Simulation summary

crystal & symmetry & system & theory & result \\
\hline
MnFe4Ga & No. 2 & - & r2SCAN & shear modulus 67 GPa; Young's modulus 172 GPa \\
SrLa2O4 & No. 227 & (111)-oriented surface & r2SCAN & surface energy 1.0 J/m² \\
CuHg2InS4 & I-4 & - & r2SCAN & volume 24 Å³ per atom \\
CdIn4P4Se & No. 160 & - & r2SCAN+rVV10 & calculated band gap 0.9 eV \\
Cu2HfTe3 & No. 12 & - & r2SCAN & lattice thermal conductivity in its best direction at 300 K by the Boltzmann equation in r2SCAN 3.46 W/(m K) \\
ordered In0.125Ga0.875As & No. 216 & - & HSE06 & calculated band gap 1.1 eV \\
Ge5Te6 & No. 166 & - & HSE06+D3 & calculated band gap 0.0 eV \\
YNi2Ge3 & No. 139 & - & r2SCAN & density 7.18 g/cm³; energy above competing phases 12 meV/atom; cohesive energy 4.76 eV/atom; states at Fermi level 0.48 per eV per atom \\